Computed values

According to r2SCAN meta-GGA, Na on Ga's site in β-Ga2O3 (C2/m) (on the Ga site with 6 O neighbours at a mean 2.00 Å, net spin 1 μB at charge +1 and 0 μB at charge 0) (remark: the spin is unsure; from an extrapolated curve; such barriers missed their lab check, and real ones can be far lower) has a non-radiative electron-capture barrier by Marcus theory, starting from charge state +1 of 2.28 eV.

At the DD-r²SCAN level, Fe on Y's site in cubic Y2O3 (Ia-3) (on the Y site with 6 O neighbours at a mean 2.28 Å, net spin 4 μB at charge +1 and 5 μB at charge 0) (remark: the host also self-traps holes; such barriers missed their lab check, and real ones can be far lower) shows a Marcus barrier for hole capture in charge state 0 of 0.00 eV.

At the HISS level, Ca on Sn's site in rutile SnO2 (P42/mnm) (net spin 3 μB at charge +1 and 2 μB at charge 0) (remark: the spin is unsure; such barriers missed their lab check, and real ones can be far lower) shows a non-radiative electron-capture barrier by Marcus theory, starting from charge state +1 of 0.58 eV, a classical barrier for hole capture at charge state 0 (configuration-coordinate diagram) of 0.03 eV and a Marcus barrier for hole capture in charge state 0 of 0.03 eV.

According to DD-r²SCAN, a vacancy of O next to a vacancy of O in HfZrO4 (Pc) (on the O site with 2 Hf + 1 Zr neighbours at a mean 2.11 Å and the O site with 2 Hf + 2 Zr neighbours at a mean 2.19 Å, net spin 0 μB at charge -2 and 1 μB at charge -3) (remark: one charge is never the lowest (negative U); the carrier changes its orbital on the way; such barriers missed their lab check, and real ones can be far lower) has a non-radiative electron-capture barrier by Marcus theory, starting from charge state -2 of 0.01 eV.

At the r2SCAN meta-GGA level, substitutional Te next to substitutional Pt in diamond cubic silicon (Fd-3m) (total magnetic moment 1 μB for q = +1 and 0 μB for q = 0) (remark: the spin is unsure; such barriers missed their lab check, and real ones can be far lower) shows a non-radiative electron-capture barrier by Marcus theory, starting from charge state +1 of 0.06 eV and a Marcus barrier for hole capture in charge state 0 of 0.15 eV.

According to DD-r²SCAN, a vacancy on the N sublattice next to B incorporated on the Al sublattice in w-aluminum nitride (total magnetic moment 1 μB for q = +2 and 0 μB for q = +1) (remark: such barriers missed their lab check, and real ones can be far lower) has a non-radiative electron-capture barrier by Marcus theory, starting from charge state +2 of 2.44 eV, a classical barrier for hole capture at charge state +1 (configuration-coordinate diagram) of 0.20 eV and a Marcus barrier for hole capture in charge state +1 of 0.14 eV.

According to HISS, Mg on Hf's site in HfO2 (Pca21) (net spin 1 μB at charge -1 and 0 μB at charge -2) (remark: one charge is never the lowest (negative U); such barriers missed their lab check, and real ones can be far lower) has a non-radiative electron-capture barrier by Marcus theory, starting from charge state -1 of 2.27 eV and a Marcus barrier for hole capture in charge state -2 of 0.01 eV.